Q: What does PBEsol give for As<sub>4</sub>PbRb<sub>4</sub>Sn (I222, no. 23)?
A: The volume is 36.6 Å³/atom.